crystal  space group  theory  result
Gd2RuOsP2O2  P-4m2  r2SCAN  Vzz at the Os nucleus 22.9 ×10²¹ V/m²; (Vxx − Vyy)/Vzz at the Os site 0.00; unsigned quadrupole coupling constant (QCC) of Os 476 MHz; maximum osmium nuclear quadrupole resonance (NQR) frequency 238 MHz
barium gold fluoride (BaAuF₆)  P1̄  r2SCAN  unsigned quadrupole coupling constant (QCC) of Au 327 MHz; maximum gold nuclear quadrupole resonance (NQR) frequency 164 MHz
Ba₃Mg₄Zn₄ intermetallic  I4̄3m  r2SCAN  Vzz at the Ba nucleus -5.60 ×10²¹ V/m²; unsigned quadrupole coupling constant (QCC) of Ba 32.0 MHz; maximum barium nuclear quadrupole resonance (NQR) frequency 16.0 MHz; Vzz at the Mg nucleus -0.45 ×10²¹ V/m²
La₆PdAl₂ intermetallic  P6̄2m  r2SCAN  unsigned quadrupole coupling constant (QCC) of Al 10.2 MHz; maximum aluminum nuclear quadrupole resonance (NQR) frequency 3.06 MHz